Simulation summary

According to r2SCAN+rVV10, CsUZrTe5 in No. 51 has an elastic constant (C44) of 8.5 GPa, an elastic constant (C55) of 21.2 GPa and an elastic constant (C66) of 9.7 GPa.

At the r2SCAN level, MgAg3Zn3 in P63/m shows a resistivity times mean free path along worst axis of 13.8 ×10⁻¹⁶ Ω m².

According to r2SCAN, TiRuIrGa in No. 216 has an electrons per atom (filled shells, Ti 3d) of 2.7, a band centre from the valence band top (filled shells, Ti 3d) of -3.47 eV, an electrons per atom (filled shells, Ru 4d) of 7.4, a band centre from the valence band top (filled shells, Ru 4d) of -3.17 eV, an electrons per atom (filled shells, Ir 5d) of 8.0 and a band centre from the valence band top (filled shells, Ir 5d) of -4.07 eV.

According to r2SCAN+rVV10, CsSrNbS4 in No. 11 has an energy above hull of 0.0 meV/atom, a cohesive energy of 4.78 eV/atom and a density of 3.39 g/cm³.

According to r2SCAN, Ti2RuCu in No. 123 has an energy of formation of -0.4 eV per atom.

According to r2SCAN+rVV10, C17H21BrO in No. 4 has an electron mass (along b) of 1.9 m_e and an electron mass (along a) of 2.5 m_e.

At the r2SCAN level, Mg7IrPt2 in No. 156 shows a calculated band gap of 0.0 eV.

According to HSE06, Y2MnSbO7 in No. 74 has a sizes of the largest moments within atomic spheres (Mn) of 3.40 μB.

At the r2SCAN level, Ta2BAs in No. 194 shows an elastic constant (C11) of 358 GPa, an elastic constant (C12) of 115 GPa, an elastic constant (C13) of 150 GPa, an elastic constant (C33) of 403 GPa and an elastic constant (C44) of 206 GPa.

At the r2SCAN+rVV10 level, TlHBr in No. 71 shows a mean Bader basin volume (Tl) of 32.9 Å³, a mean Bader basin volume (H) of 8.0 Å³ and a mean Bader basin volume (Br) of 38.1 Å³.

According to r2SCAN, antimony-121 Mössbauer spectra of Sr3Cu4Sb4 in No. 71 has a mean isomer shift against InSb of 1.10 mm/s.

At the r2SCAN level, NbW2Mo3 in No. 65 shows a mean Bader charge (Nb) of 0.74 e, a mean Bader charge (W) of -0.30 e and a mean Bader charge (Mo) of -0.04 e.